Computed values

- layered hexagonal GaN alloyed with Mg and Sn (8.33% and 8.33% of the cation sublattice, respectively), flat layers imposed, unstressed, disorder represented by a single Ga40Mg4Sn4N48 quasirandom cell: r2SCAN+rVV10 (remark: not checked against measurements) energy relative to the wurtzite phase 400.8 meV per formula unit
- gaseous BCl3(AsH3), name: (arsine)trichloroboron: binary-encounter-Bethe (BEB) theory on G0W0 levels//ωB97X-D3(BJ) (remark: not checked against measurements) electron energy at the peak of the ionization cross section 65 eV
- Nb2N in P-31m, dissolved Zn, rich limits set by the pure elements or spontaneous vacancies, ignoring other compounds: DFT (r2SCAN) (remark: not checked against measurements) equilibrium activation energy of diffusion as an interstitial, from its most stable site (Nb-rich) 3.80 eV, equilibrium activation energy of diffusion as an interstitial, from its most stable site (N-rich) 5.38 eV
- WCl5 on hydroxylated wurtzite ZnO(0001) (5.6 bridging OH/nm²), intact molecule, surface coverage 0.92 nm^-2: RPBE-D3//r2SCAN+rVV10 (remark: not checked against measurements; the slab has an unscreened polarization field; at best metastable, as a reacted form is lower in r2SCAN+rVV10; a bond of the surface opens) adsorption energy (negative if bound) -4.32 eV
- C in Fd-3m, Mg on C's site next to a vacancy of C, net spin 1 μB at charge +1 and 0 μB at charge 0: DD-r2SCAN (remark: the spin is unsure; may be a broken-symmetry spin state; such values missed their lab check) relaxation energy (charge +1, from the geometry of charge 0) 0.13 eV, Huang Rhys factor (charge +1, from the geometry of charge 0) 1.4, effective phonon energy (charge +1, along the +1/0 configuration coordinate) 92 meV, relaxation energy (charge 0, from the geometry of charge +1) 0.13 eV, Huang Rhys factor (charge 0, from the geometry of charge +1) 1.4, effective phonon energy (charge 0, along the +1/0 configuration coordinate) 95 meV
- beta-Ga2O3 in C2/m, pair made of a gallium monovacancy and hydrogen at an interstitial site, at the Ga site with 4 O neighbors (average distance 1.84 Å), spin moment 1 μB in the -1 charge state and 0 μB in the -2 charge state, with the -1 charge state in a metastable structure: DFT (r2SCAN) (remark: the host also self-traps holes; from an extrapolated curve; such barriers missed their lab check, and real ones can be far lower) classical capture barrier from the configuration-coordinate curves (hole capture at charge -2) 0.01 eV, Marcus capture barrier (hole capture at charge -2) 0.00 eV
- a single Al adatom at a close-packed step of Ir(100): r2SCAN+rVV10 energy at the step's foot relative to the terrace -0.225 eV
- hydroxylated α-cristobalite SiO2(101) surface with a single-silanol density of 4.9 OH/nm², etch step (*CH2)SiF2(CH3) + HF(g) + H2O(g) → *CH3 + H2O(g) + SiF3(CH3)(g) (HF breaking the last Si-C back bond, with H2O as the proton's relay), surface unit cell of 1.63 nm²: r2SCAN+rVV10 (remark: not checked against measurements) co-adsorption energy of both molecules before reaction (negative if bound) -1.32 eV, reaction energy (from the separated reactants to the separated products) -1.22 eV, reaction energy (from the separated reactants to the adsorbed products, before desorption) -2.25 eV, desorption energy of both gaseous products 1.04 eV
- SiH2Cl2* on Mo3Si(110) (Si-terminated) with 8.9 Cl per nm² pre-adsorbed, 1.35 nm² surface supercell: RPBE//rev-vdW-DF2 (remark: the same calculation in rev-vdW-DF2 missed its lab check on clean surfaces; it may split as it lands) adsorption energy (negative if bound) 0.11 eV
- the reaction Cu(dmap)2* + H* → Cu(dmap)* + Hdmap* on Al-terminated θ-CuAl2(001), Hdmap: 1-dimethylamino-2-propanol, dmap: 1-dimethylamino-2-propoxide: harmonic transition-state theory on r2SCAN+rVV10//rev-vdW-DF2 (remark: the same calculation in rev-vdW-DF2 missed its lab check on barriers; a bond is so stretched that an adsorbate may be little more than its pieces) log10 of the forward rate constant in s⁻¹ (200 °C, per site at unit coverages) 0.0, log10 of the forward rate constant in s⁻¹ (300 °C, per site at unit coverages) 2.3, log10 of the forward rate constant in s⁻¹ (400 °C, per site at unit coverages) 3.9
- gas-phase oxidative addition Ir(hfac)(CO)2 + Si2H6 → Ir(SiH3)2(hfac)(CO)2, hfac = 1,1,1,5,5,5-hexafluoropentane-2,4-dionate, hfac: hexafluoroacetylacetonate: PBE0-D3(BJ)//ωB97X-D3(BJ) (remark: the same calculation in ωB97M-V missed its lab check on activation energies) activation enthalpy at 298 K (from separated reactants, singlet path) 68.4 kJ/mol
- amorphous In-Ga-Zn oxide (In:Ga:Zn = 1:2:1), Ga atom (bonded to 4 O; 3.97 Å from the defect) at an O vacancy holding one H (charge -1; as H on metal; the missing O was bonded to 1 In and 2 Ga; nearest metals Ga at 1.9 Å, In at 2.0 Å, Ga at 2.5 Å, Zn at 2.7 Å and In at 3.1 Å): HSE06 on r2SCAN geometries (remark: such values missed their lab check; a learned potential made the glass; metals trap two of the electrons, and in HSE06 such forms are almost never as stable as charge +1; includes a lasting rearrangement of the glass; the sign means little, as η is near 1) quadrupole coupling C_Q of ⁷¹Ga -18.6 MHz